Calculated properties

1. Mn₃O₂F₄ in P2₁/c: r2SCAN+U N(EF) 0.048 per eV per atom